DFT results

With ωB97M-V without VV10//ωB97X-D3(BJ), we obtain for gaseous SiO (name: silicon monoxide) (remark: not checked against measurements) a mean static electronic polarizability of 4.35 Å³.

Calculations on HCl-adsorbed a-HfO2 (5.0 HCl/nm², initially bare surface) (1.20 nm² cell) with r2SCAN+rVV10 (remark: a rebuilt layer, which a real surface needn't reach; from a provisional projection; one patch of a glass that a learned potential made) yield a mean Cl-Hf ICOHP (added Cl bonded to 2 Hf) of -3.18 eV and a mean Cl-Hf bond order ICOBI (added Cl bonded to 2 Hf) of 0.48.

With r2SCAN, we obtain for an O atom (bonded to 2 In and 1 Zn; 3.93 Å from the defect) at interstitial H (charge -1; as H on metal; nearest metals Ga at 1.6 Å, Zn at 2.4 Å, Zn at 2.4 Å, Zn at 2.8 Å and In at 3.0 Å) in low-density amorphous structure of InGaZnO4 at 5.24 grams per cubic centimetre (remark: such values missed their lab check; a learned potential made the glass; usually not the lowest form at this charge) a quadrupole coupling C_Q of ¹⁷O of 5.58 MHz and a field-gradient asymmetry η of 0.56.

Calculations on slip by 1/6[11-2] on the (111) plane in cubic elemental silicon (Si) (Fd-3m, #227) (in the glide set, with 2×10²⁰ free holes per cm³) with r2SCAN (remark: not checked against measurements) yield a unstable stacking fault energy (relaxed only along the normal) of 1853 mJ/m², a fraction of the slip at the energy's maximum (relaxed only along the normal) of 0.5, a greatest restoring stress (relaxed only along the normal) of 27.32 GPa and a fault energy after the whole slip (relaxed only along the normal) of 50.5 mJ/m².

With B2GP-PLYP-D3(BJ)//ωB97X-D3(BJ), we obtain for the gas-phase dissociative electron attachment e⁻ + MoO2Cl(OtBu) → MoO2Cl⁻ + OtBu (remark: not checked against measurements; a ground state's spin is unsure) a thermochemical threshold energy at 0 K of 2.34 eV.

With HSE06 on r2SCAN geometries, we obtain for slip by 1/2[1-10] on the (111) plane in cubic boron nitride (BN) (F-43m, #216) (in the shuffle set, with 10×10²⁰ free holes per cm³) (remark: not checked against measurements) a unstable stacking fault energy (also relaxed sideways) of 6993 mJ/m².

Calculations on a defect pair of F substituting for C and Ga substituting for Si (F_{C}–Ga_{Si}) in 4H-carborundum (4H polytype, charge 0, Cs symmetry) with HSE06 at r2SCAN's lattice yield a bond length F-Si (at the defect) of 1.649 Å.

Calculations on adsorbed AlHF on Rh(111) with rev-vdW-DF2 (remark: a bond is so stretched that an adsorbate may be little more than its pieces) yield a shortest bond from adsorbate Al to surface Rh of 2.43 Å, a shortest bond from adsorbate H to surface Rh of 1.61 Å and a Al-F bond length within the adsorbate of 1.66 Å.

Calculations on a single rhodium adatom at a close-packed step of W(110) with transition-state theory on RPBE with r2SCAN+rVV10's prefactor (remark: the same calculation in r2SCAN+rVV10 missed its lab check on barriers) yield a rate per path of hopping on the terrace (25 °C) of 0.28 s⁻¹, a rate per path of hopping on the terrace (100 °C) of 100 s⁻¹, a rate per path of hopping on the terrace (250 °C) of 86000 s⁻¹ and a rate per path of hopping on the terrace (400 °C) of 3.6e+06 s⁻¹.

With r2SCAN+rVV10, we obtain for a top Ca atom (originally bonded to 7 F) on CaF2(111) slab (1.52 nm² cell) a Bader charge of the Ca atom of 1.70 e and a length of the Ca atom's shortest bond to the surface of 2.33 Å.

With HSE06 ΔSCF on r2SCAN geometries, we obtain for a defect pair of F substituting for N and O substituting for N (F_{N}–O_{N}) in wurtzite gallium mononitride (charge +1, atom: O with 4 Ga at 1.95 to 2.11 Å, part of the defect) (remark: such values missed their lab check) a core-level O 1s binding-energy shift (relative to O on N's site at charge +1) of -0.54 eV.

With RPBE//rev-vdW-DF2, we obtain for the reaction (Cp)* → cyclo[CCHCHCHCH]* + H* on Si-terminated CoSi2(111) precovered with 2.0 Co(Cp) per nm² (1.49 nm² cell) (remark: the clean surface's cell may differ in width) an energy of the transition state less that on the clean surface, both relative to the gas of 0.35 eV.